B3LYP gives tetragonal SiTe2 (I-42d) a calculated band gap of 2.2 eV.
RS-DDH predicts that RbAg3Te2 (P-3m1) (+0.8% biaxial strain in the (0001) plane) has a calculated band gap of 2.8 eV.
DFT-LDA predicts that rhombohedral AlB4N3P2 (R3m) has a calculated band gap of 0.3 eV.
evGW@r2SCAN predicts that Ca6Se3O2 (C2/m) (+1% biaxial strain in the (001) plane) has a calculated band gap of 1.7 eV.
r2SCAN meta-GGA gives monoclinic MnFeAuC (P2/m) a calculated band gap of 0.0 eV.
RS-DDH+SOC predicts that cubic MgZrF6 (Fm-3m) has a calculated band gap of 12.6 eV.
DFT-LDA gives hexagonal ZnHf4InC2 (P-6m2) a calculated band gap of 0.0 eV.
DFT (PBEsol) predicts that alpha-MnSe (remark: not the ground state) has a calculated band gap of 0.0 eV. In the lab, it shows a band gap of 2.5 eV (NaCl type).